| crystal | space group | case | theory | formation energy with Fermi level in mid gap [eV] |
|---|---|---|---|---|
| AgCuInGaTe4 | I-4, no. 82 | antisite In on the Ga sublattice (In_Ga), in the growth that favours it most | r2SCAN+rVV10 with HSE06 band edges | 0.04 |